Simulation summary

Q: What does PET-OMat-S (machine-learned potential) give for monoclinic Mn7FeB8 (Cm, monoclinic)?
A: The energy of formation is -0.5 eV per atom.

Q: What does DFT (PBEsol) give for Si replacing C (site 2 of 2) in monoclinic LiC2O2 (C2/m, monoclinic) (1/20 substitution)?
A: The calculated widest gap near the Fermi level is 1.560 eV and the calculated gap between filled and empty levels is 1.560 eV.

Q: What does OFR2 give for tetragonal Hf2Sn (I4/mcm, tetragonal)?
A: The density of states within about 0.4 eV of the Fermi level is 0.439 states/eV per atom.

Task: estimate the hybrid DFT (HSE06) result for orthorhombic DyAlO3 (Pnma, orthorhombic).
Answer: net moment 1.0 μB per atom

Task: estimate the HSEsol result for In replacing Ge (next to 1 C) in monoclinic SnGe4C (Cm, monoclinic) (doped with 6.25% indium).
Answer: density of states within about 0.4 eV of the Fermi level 0.094 states/eV per atom

Task: estimate the DFT (r2SCAN) result for Fe substituting for Cu in a sheet of Cu2CrS4 (1 in 8) (remark: doubtful).
Answer: net spin moment of the cell 3 μB and largest spin moment on one atom 3.137 μB

Task: estimate the BEEF-vdW result for a neutral Ce vacancy (17-fold site) in Ce5Fe2B6 (R-3m) (52-atom cell) (remark: doubtful: this method may have relaxed the cell to another structure than the given one).
Answer: density of states within about 0.4 eV of the Fermi level 1.275 states/eV per atom

Task: estimate the DFT (PBEsol) result for the (110) tetragonal Sc2NiAg surface (P4/mmm, tetragonal) (slab thickness = 6.7 Å).
Answer: density of states within about 0.2 eV of the Fermi level 0.793 states/eV per atom

Task: estimate the optPBE-vdW result for a neutral Si antisite on the Ge site (site 4 of 4) in triclinic GeSiC (P1, triclinic) (vs. pure elements, 48 atoms/cell) (remark: doubtful: it includes the strain energy of another functional's geometry).
Answer: defect formation energy -0.6 eV

Task: estimate the DFT (r2SCAN) result for the (110) tetragonal GaSn2Sb surface (I-42d, tetragonal) (slab thickness = 9.0 Å) (remark: doubtful).
Answer: density of states within about 0.2 eV of the Fermi level 0.138 states/eV per atom

Task: estimate the SevenNet-0 (machine-learned potential) result for rhombohedral La3MnFeSb3O14 (R-3m, rhombohedral).
Answer: bulk modulus 144 GPa

Q: What does AM05 give for tetragonal NbSn2 (I4/mmm, tetragonal) (remark: doubtful: it includes the strain energy of another functional's geometry)?
A: The energy of formation is -0.1 eV per atom.

Q: What does PET-OMat-S (machine-learned potential) give for the (110) surface of BaYIn2 (P4/mmm) (11.0 Å film)?
A: The surface energy is 0.5 J/m².

Task: estimate the hybrid DFT (HSE06) result for the (11-20) surface of LaSF (P-6m2) (4.1 Å film).
Answer: surface energy 0.5 J/m²

Task: estimate the vdW-DF-C09 result for a (100)-oriented film of NbW8 (≈10 Å thick, W → Ta substitution at the outermost W sites) (remark: doubtful).
Answer: density of states within about 0.2 eV of the Fermi level 0.756 states/eV per atom

Task: estimate the rVV10 result for a neutral Se vacancy (site 1 of 4) in TiSn2TaSe8 (C2/m) (24-atom cell).
Answer: density of states within about 0.4 eV of the Fermi level 0.446 states/eV per atom